Computed values

We ran mBEEF on the (100) surface plane of In<sub>4</sub>GaNAs<sub>4</sub> (I-4) (18.2 Å thick layer) and found that its computed band gap is 0.73 eV.
We ran r²SCAN+D3(BJ) on the (100) surface plane of In<sub>3</sub>Al<sub>2</sub>N<sub>2</sub>P<sub>3</sub> (Imm2) (5.6 Å thick layer) and found that its computed band gap is 0.65 eV.
When a slab cut parallel to the (101) plane of Ti<sub>2</sub>Pd (≈12-Å-thick layer) is calculated with optPBE-vdW, the computed band gap is 0.00 eV.
When the (110) surface plane of CaLaS<sub>2</sub> (P4/mmm) (8.6 Å thick layer) is calculated with DFT-HSE06, the computed band gap is 0.00 eV.
When the (010) surface plane of Ca<sub>2</sub>In (Pnma) (5.3 Å thick layer) is calculated with DFT-r2SCAN, the computed band gap is 0.00 eV.
When In<sub>3</sub>Ga<sub>2</sub>P<sub>5</sub> (I-4m2) is calculated with sX-LDA, the computed band gap is 1.23 eV.
We ran CAM-B3LYP on BaCa<sub>2</sub>MgSnSiO<sub>8</sub> (P3) and found that its computed band gap is 8.29 eV.
We ran PBEsol+D3(BJ) on AlInGa4SeS5 (Cm, monoclinic) and found that its computed band gap is 1.37 eV.